Simulation summary

| crystal | symmetry | system | functional | remark | result |
|---|---|---|---|---|---|
| YPdZn | P-62m | crystal structure from r2SCAN | HSE06 + Boltzmann transport with a constant relaxation time | the same calculation in r2SCAN missed its lab check on Hall coefficients for a constant mean free path; a component's sign depends on the scattering that is assumed; so anisotropic that a polycrystal's value can lie far from the mean | weak-field ordinary Hall coefficient at 295 K with the magnetic field along the a axis -1.66 ×10⁻¹⁰ m³/C; 295 K low-field ordinary Hall coefficient (B along c, electrons negative, holes positive) -7.85 ×10⁻¹⁰ m³/C; orientation-averaged normal Hall coefficient at 295 K (low field, negative for n-type conduction) -3.72 ×10⁻¹⁰ m³/C |
| KCu<sub>4</sub>As<sub>2</sub> | R-3m | crystal structure from r2SCAN | r2SCAN + Boltzmann transport with a constant mean free path | this method missed its lab check; the mean Hall coefficient's sign depends on the scattering that is assumed; so anisotropic that a polycrystal's value can lie far from the mean; numerically unsure, as it hardly conducts in one direction | weak-field ordinary Hall coefficient at 295 K with the magnetic field along the a axis 16.9 ×10⁻¹⁰ m³/C; 295 K low-field ordinary Hall coefficient (B along c, electrons negative, holes positive) 5.12 ×10⁻¹⁰ m³/C; orientation-averaged normal Hall coefficient at 295 K (low field, negative for n-type conduction) 13.0 ×10⁻¹⁰ m³/C |
| CuAuSn | I4/mmm | crystal structure from r2SCAN | r2SCAN + spin-orbit coupling + Boltzmann transport with a constant mean free path | the same calculation in r2SCAN missed its lab check | weak-field ordinary Hall coefficient at 295 K with the magnetic field along the a axis -0.568 ×10⁻¹⁰ m³/C; 295 K low-field ordinary Hall coefficient (B along c, electrons negative, holes positive) -0.515 ×10⁻¹⁰ m³/C; orientation-averaged normal Hall coefficient at 295 K (low field, negative for n-type conduction) -0.551 ×10⁻¹⁰ m³/C |
| L12 Al<sub>3</sub>Lu | Pm-3m | crystal structure from r2SCAN | r2SCAN + Boltzmann transport with a constant mean free path | this method missed its lab check | low-field ordinary Hall constant at 295 K (positive if hole-like) -0.884 ×10⁻¹⁰ m³/C |
| AgCd | Pm-3m | r2SCAN structure | LAK + Boltzmann transport with a constant relaxation time | the same calculation in r2SCAN missed its lab check on Hall coefficients for a constant mean free path; the lattice has imaginary phonons at 295 K in one or more functionals; the mean Hall coefficient's sign depends on the scattering that is assumed | low-field ordinary Hall constant at 295 K (positive if hole-like) -0.069 ×10⁻¹⁰ m³/C |
| MoZn<sub>7</sub> | Fm-3m | crystal structure from r2SCAN | HSE06 + Boltzmann transport with a constant relaxation time | the same calculation in r2SCAN missed its lab check on Hall coefficients for a constant mean free path | low-field ordinary Hall constant at 295 K (positive if hole-like) -5.08 ×10⁻¹⁰ m³/C |
| hexagonal close-packed Pb | - | - | RPBE + Boltzmann transport with electron-phonon scattering | the same calculation in r2SCAN missed its lab check on Hall coefficients for a constant mean free path; the phonons aren't converged | weak-field ordinary Hall coefficient at 295 K with the magnetic field along the a axis 0.992 ×10⁻¹⁰ m³/C; 295 K low-field ordinary Hall coefficient (B along c, electrons negative, holes positive) 0.873 ×10⁻¹⁰ m³/C; orientation-averaged normal Hall coefficient at 295 K (low field, negative for n-type conduction) 0.952 ×10⁻¹⁰ m³/C; lattice-scattering-limited Hall mobility at 295 K based on averages over directions 4.0 cm2/V·s |
| Na<sub>2</sub>CdPb | F-43m | - | RPBE + Boltzmann transport with electron-phonon scattering | the same calculation in r2SCAN missed its lab check on Hall coefficients for a constant mean free path | low-field ordinary Hall constant at 295 K (positive if hole-like) -16.5 ×10⁻¹⁰ m³/C; Hall mobility limited by electron-phonon scattering at T = 295 K 41 cm2/V·s |
| AuCu3-type YIn<sub>3</sub> | Pm-3m | crystal structure from r2SCAN | LAK + Boltzmann transport with a constant relaxation time | the same calculation in r2SCAN missed its lab check on Hall coefficients for a constant mean free path | low-field ordinary Hall constant at 295 K (positive if hole-like) -3.83 ×10⁻¹⁰ m³/C |
| Y3Pt2Ga9 | Immm | r2SCAN structure, axes a < b < c | r2SCAN + spin-orbit coupling + Boltzmann transport with a constant relaxation time | the same calculation in r2SCAN missed its lab check on Hall coefficients for a constant mean free path; a component's sign depends on the scattering that is assumed; so anisotropic that a polycrystal's value can lie far from the mean | weak-field ordinary Hall coefficient at 295 K with the magnetic field along the a axis 1.38 ×10⁻¹⁰ m³/C; weak-field ordinary Hall coefficient at 295 K with the magnetic field along the b axis 2.12 ×10⁻¹⁰ m³/C; 295 K low-field ordinary Hall coefficient (B along c, electrons negative, holes positive) 1.30 ×10⁻¹⁰ m³/C; orientation-averaged normal Hall coefficient at 295 K (low field, negative for n-type conduction) 1.60 ×10⁻¹⁰ m³/C |
| Hf5CuPb3 | P63/mcm | r2SCAN structure | PBEsol + Boltzmann transport with a constant relaxation time | the same calculation in r2SCAN missed its lab check on Hall coefficients for a constant mean free path; a component's sign depends on the scattering that is assumed; may not be converged; so anisotropic that a polycrystal's value can lie far from the mean | weak-field ordinary Hall coefficient at 295 K with the magnetic field along the a axis -1.79 ×10⁻¹⁰ m³/C; 295 K low-field ordinary Hall coefficient (B along c, electrons negative, holes positive) -3.74 ×10⁻¹⁰ m³/C; orientation-averaged normal Hall coefficient at 295 K (low field, negative for n-type conduction) -2.44 ×10⁻¹⁰ m³/C |
| 1T-TiTe<sub>2</sub> | - | - | PBEsol + Boltzmann transport with electron-phonon scattering | the same calculation in r2SCAN missed its lab check on Hall coefficients for a constant mean free path; without dispersion, so weakly bound layers or chains may lie too far apart; the lattice has imaginary phonons at 295 K in one or more functionals; so anisotropic that a polycrystal's value can lie far from the mean; the functionals disagree on the Hall coefficient's sign | weak-field ordinary Hall coefficient at 295 K with the magnetic field along the a axis 4.30 ×10⁻¹⁰ m³/C; 295 K low-field ordinary Hall coefficient (B along c, electrons negative, holes positive) 2.57 ×10⁻¹⁰ m³/C; orientation-averaged normal Hall coefficient at 295 K (low field, negative for n-type conduction) 3.72 ×10⁻¹⁰ m³/C; lattice-scattering-limited Hall mobility at 295 K based on averages over directions 8.9 cm2/V·s |
| cubic TaC | - | crystal structure from r2SCAN | r2SCAN + spin-orbit coupling + Boltzmann transport with a constant relaxation time | the same calculation in r2SCAN missed its lab check on Hall coefficients for a constant mean free path | low-field ordinary Hall constant at 295 K (positive if hole-like) -1.05 ×10⁻¹⁰ m³/C |
| Hf<sub>6</sub>PtAl<sub>2</sub> | P-62m | crystal structure from r2SCAN | r2SCAN + spin-orbit coupling + Boltzmann transport with a constant relaxation time | the same calculation in r2SCAN missed its lab check on Hall coefficients for a constant mean free path; so anisotropic that a polycrystal's value can lie far from the mean | weak-field ordinary Hall coefficient at 295 K with the magnetic field along the a axis -2.69 ×10⁻¹⁰ m³/C; 295 K low-field ordinary Hall coefficient (B along c, electrons negative, holes positive) 13.9 ×10⁻¹⁰ m³/C; orientation-averaged normal Hall coefficient at 295 K (low field, negative for n-type conduction) 2.85 ×10⁻¹⁰ m³/C |
| TiOsGe | Ima2 | r²SCAN geometry, c < a < b setting | r2SCAN + Boltzmann transport with a constant relaxation time | this method missed its lab check on Hall coefficients for a constant mean free path; the mean Hall coefficient's sign depends on the scattering that is assumed; so anisotropic that a polycrystal's value can lie far from the mean | weak-field ordinary Hall coefficient at 295 K with the magnetic field along the a axis -9.06 ×10⁻¹⁰ m³/C; weak-field ordinary Hall coefficient at 295 K with the magnetic field along the b axis 5.74 ×10⁻¹⁰ m³/C; 295 K low-field ordinary Hall coefficient (B along c, electrons negative, holes positive) -2.92 ×10⁻¹⁰ m³/C; orientation-averaged normal Hall coefficient at 295 K (low field, negative for n-type conduction) -2.08 ×10⁻¹⁰ m³/C |
| KHg | P-1 | relaxed using the r2SCAN functional, a the shortest axis and c the longest | r2SCAN + Boltzmann transport with a constant relaxation time | this method missed its lab check on Hall coefficients for a constant mean free path; a component's sign depends on the scattering that is assumed; so anisotropic that a polycrystal's value can lie far from the mean | orientation-averaged normal Hall coefficient at 295 K (low field, negative for n-type conduction) -9.63 ×10⁻¹⁰ m³/C |
| W<sub>2</sub>NiP<sub>3</sub> | C2/m | structure optimized with r2SCAN, axes chosen so that a > c > b | HSE06 + Boltzmann transport with a constant relaxation time | the same calculation in r2SCAN missed its lab check on Hall coefficients for a constant mean free path | orientation-averaged normal Hall coefficient at 295 K (low field, negative for n-type conduction) 3.61 ×10⁻¹⁰ m³/C |
| ThCr2Si2-type ScCo<sub>2</sub>Si<sub>2</sub> | - | - | r2SCAN + Boltzmann transport with electron-phonon scattering | this method missed its lab check on Hall coefficients for a constant mean free path | weak-field ordinary Hall coefficient at 295 K with the magnetic field along the a axis 4.62 ×10⁻¹⁰ m³/C; 295 K low-field ordinary Hall coefficient (B along c, electrons negative, holes positive) 3.16 ×10⁻¹⁰ m³/C; orientation-averaged normal Hall coefficient at 295 K (low field, negative for n-type conduction) 4.13 ×10⁻¹⁰ m³/C; lattice-scattering-limited Hall mobility at 295 K based on averages over directions 30 cm2/V·s |
| CsCl-type OsAl | - | crystal structure from r2SCAN | r2SCAN + Boltzmann transport with a constant relaxation time | this method missed its lab check on Hall coefficients for a constant mean free path | low-field ordinary Hall constant at 295 K (positive if hole-like) 1.53 ×10⁻¹⁰ m³/C |
| LaAl<sub>4</sub> | I4/mmm | crystal structure from r2SCAN | PBEsol + Boltzmann transport with a constant mean free path | the same calculation in r2SCAN missed its lab check | weak-field ordinary Hall coefficient at 295 K with the magnetic field along the a axis 2.09 ×10⁻¹⁰ m³/C; 295 K low-field ordinary Hall coefficient (B along c, electrons negative, holes positive) 3.62 ×10⁻¹⁰ m³/C; orientation-averaged normal Hall coefficient at 295 K (low field, negative for n-type conduction) 2.60 ×10⁻¹⁰ m³/C |
| La<sub>2</sub>Ir<sub>3</sub>Ge<sub>5</sub> | Ibam | r²SCAN geometry, c < a < b setting | HSE06 + Boltzmann transport with a constant relaxation time | the same calculation in r2SCAN missed its lab check on Hall coefficients for a constant mean free path | weak-field ordinary Hall coefficient at 295 K with the magnetic field along the a axis 4.40 ×10⁻¹⁰ m³/C; weak-field ordinary Hall coefficient at 295 K with the magnetic field along the b axis -3.02 ×10⁻¹⁰ m³/C; 295 K low-field ordinary Hall coefficient (B along c, electrons negative, holes positive) 15.4 ×10⁻¹⁰ m³/C; orientation-averaged normal Hall coefficient at 295 K (low field, negative for n-type conduction) 5.61 ×10⁻¹⁰ m³/C |
| B2 MgTl | - | crystal structure from r2SCAN | r2SCAN + Boltzmann transport with a constant mean free path | this method missed its lab check; the bands' parts of the mean Hall coefficient nearly cancel, so unequal scattering could change even its sign | low-field ordinary Hall constant at 295 K (positive if hole-like) -0.505 ×10⁻¹⁰ m³/C |
| ScCd3 | P63/mmc | r2SCAN structure | HSE06 + Boltzmann transport with a constant relaxation time | the same calculation in r2SCAN missed its lab check on Hall coefficients for a constant mean free path; the mean Hall coefficient's sign depends on the scattering that is assumed | weak-field ordinary Hall coefficient at 295 K with the magnetic field along the a axis -1.04 ×10⁻¹⁰ m³/C; 295 K low-field ordinary Hall coefficient (B along c, electrons negative, holes positive) 0.469 ×10⁻¹⁰ m³/C; orientation-averaged normal Hall coefficient at 295 K (low field, negative for n-type conduction) -0.538 ×10⁻¹⁰ m³/C |
| famatinite (Cu<sub>3</sub>SbS<sub>4</sub>) | - | crystal structure from r2SCAN | PBEsol + Boltzmann transport with a constant relaxation time | the same calculation in r2SCAN missed its lab check on Hall coefficients for a constant mean free path; it has a gap, or nearly one, in some functional, so may be no metal; the mean Hall coefficient's sign depends on the scattering that is assumed | weak-field ordinary Hall coefficient at 295 K with the magnetic field along the a axis -0.486 ×10⁻¹⁰ m³/C; 295 K low-field ordinary Hall coefficient (B along c, electrons negative, holes positive) -20.1 ×10⁻¹⁰ m³/C; orientation-averaged normal Hall coefficient at 295 K (low field, negative for n-type conduction) -7.04 ×10⁻¹⁰ m³/C |